[transition-state theory on r²SCAN+rVV10] a-Si3N4 surface bearing 4.3 NH2 groups and 4.3 NH groups per nm², reaction [C2H3O2]* + HfCp2Cl2 → Cl* + [C2H3O2]Hf(C5H5)2Cl (HfCp2Cl2 = dichlorobis(cyclopentadienyl)hafnium) at a full inhibitor layer of acetic acid (bound by AcOH + NH2* → C2H3O2* + NH3; 4.3 per nm²), less one molecule per cell,, in-plane cell area 1.16 nm², pressure of the gas 10 Pa (remark: not checked against measurements; its edge-sharing tetrahedra may be unusually reactive; one patch of a glass that a learned potential made; the slab has a lower form; with estimated vibrations): activation energy of the reaction from the adsorbed state, from the local Arrhenius slope at 250 °C = 2.61 eV, log10 of the prefactor of the reaction from the adsorbed state in s⁻¹ at 250 °C = 11.3, log10 of the surface reaction rate constant relative to the adsorbed state, k in s⁻¹, T = 250 °C = -13.8, log10 of the reverse rate constant in s⁻¹ at 250 °C = -7.2, Ea,des of the gaseous product at 250 °C (Arrhenius) = 0.77 eV, log10 A (s⁻¹) for desorption of the gaseous product at 250 °C = 20.0
[transition-state theory on r²SCAN+rVV10] amorphous HfO2 with 6.7 OH per nm², reaction [CHO2]* + HfCp(NMe2)3 → NMe2* + [CHO2]Hf(C5H5)(NMe2)2* (HfCp(NMe2)3 = (cyclopentadienyl)tris(dimethylamido)hafnium) at a full inhibitor layer of HCOOH (bound by HCOOH + OH* → CHO2* + H2O; 6.7 per nm²), less one molecule per cell,, 1.19 nm² cell, gas at 10 Pa (remark: not checked against measurements; from a constrained structure, not a true saddle; one patch of a glass that a learned potential made; the top may be a constrained point on the way into the layer; with estimated vibrations): activation energy of the reaction from the adsorbed state, from the local Arrhenius slope at 250 °C = 0.55 eV, log10 of the prefactor of the reaction from the adsorbed state in s⁻¹ at 250 °C = 8.1, log10 of the surface reaction rate constant relative to the adsorbed state, k in s⁻¹, T = 250 °C = 2.8, log10 of the reverse rate constant in s⁻¹ at 250 °C = 5.2, log10(forward TOF / s⁻¹) at 250 °C, without the back reaction = -3.2